DFT results

| Compound | Space group | Theory | Remark | Result |
|---|---|---|---|---|
| MgLiSeI | R3m, No. 160 | HSE06 | - | calculated band gap 4.03 eV |
| Fe-Co compound Fe2Co | I4/mmm, No. 139 | r²SCAN | metallic, and in good metals electrons carry most of the heat | bulk over shear modulus 1.86; longitudinal sound speed 6.40 km/s; transverse sound speed 3.58 km/s; mean sound speed 3.99 km/s; Debye temperature 526 K; minimum lattice thermal conductivity 1.5 W/(m K) |
| Ti-Nb-Ir compound TiNb2Ir5 | Pbam, No. 55 | r²SCAN | - | electrons per atom (filled shells, Ti 3d) 2.8; band centre from the Fermi level (filled shells, Ti 3d) -2.52 eV; electrons per atom (filled shells, Nb 4d) 4.1; band centre from the Fermi level (filled shells, Nb 4d) -3.68 eV; electrons per atom (filled shells, Ir 5d) 7.9; band centre from the Fermi level (filled shells, Ir 5d) -3.63 eV |
| MnRh3Zn4 | P4/mmm | r²SCAN | metallic, and in good metals electrons carry most of the heat | bulk over shear modulus 2.24; longitudinal sound speed 5.14 km/s; transverse sound speed 2.72 km/s; mean sound speed 3.04 km/s; Debye temperature 380 K; minimum lattice thermal conductivity 1.0 W/(m K) |
| MgSr3Ge2O8 | P-3m1, No. 164 | r²SCAN | - | electrons per atom (filled shells, Ge 4s) 0.5; band centre from the valence band top (filled shells, Ge 4s) -6.32 eV; electrons per atom (filled shells, Ge 4p) 1.0; band centre from the valence band top (filled shells, Ge 4p) -3.38 eV; electrons per atom (filled shells, O 2p) 5.2; band centre from the valence band top (filled shells, O 2p) -1.69 eV |
| ordered CuBr1.5Cl0.5 | C2/m, No. 12 | r2SCAN+rVV10 | - | distance to the next valence band of its spin 0.05 eV |
| YB12H12 | C2/c, No. 15 | r²SCAN | - | volume 10.3 Å³/atom |
| Ca3Ir4Si4 | I-43m | r²SCAN | - | states at Fermi level with spin-orbit coupling 0.42 per eV per atom; cohesive energy with spin-orbit coupling 5.53 eV/atom |
| CaLa2P | R-3m | r2SCAN+rVV10 | - | energy of formation -0.85 eV/atom |
| ordered ZrTe0.5S1.5 | C2/m, No. 12 | r2SCAN+rVV10 | - | mean Bader charge (Zr) 2.08 e; mean Bader charge (Te) -0.80 e; mean Bader charge (S) -1.12 e |
| Pt-Au compound Pt2Au13 | P-1, No. 2 | r²SCAN | - | states at the Fermi level 0.28 per eV per atom |
| C2H5Cl3O | Pca21 | r2SCAN+rVV10 | - | mean Bader charge (C) 0.42 e; mean Bader charge (H) 0.19 e; mean Bader charge (O) -1.20 e; mean Bader charge (Cl) -0.19 e |